DFT results

Li2CuHfO4 (Imm2) was studied in r2SCAN, where its formation energy equals -2.4 eV per atom.